Computed values

When YSeO3F in P21/c is calculated with HSE06 hybrid DFT, the calculated minimum direct band gap is 6.084 eV.

When InGaAl₃P₅ (indium gallium aluminum phosphide) in R3m is calculated with LAK, the calculated minimum direct band gap is 2.170 eV.

When the (001) facet of KBr₃ (potassium bromide) in P1̄ (film thickness 7.0 Å) is calculated with HSE06 hybrid DFT, the calculated minimum direct band gap is 3.280 eV.

We ran HSE06+D3 on a 2D sheet of PbCdI₄ (lead cadmium iodide) in C2/m (1-layer) and found that its calculated minimum direct band gap is 3.410 eV and its directional harmonic mean hole mass ⟨1/mh*⟩⁻¹ is 0.819 m_e.